compound, space group, theory, result
CaCo3O(PO4)3, #11, r2SCANh, calculated Eg 1.72 eV
Zr3N2, #166, r²SCAN, formation energy per atom -1.60 eV/atom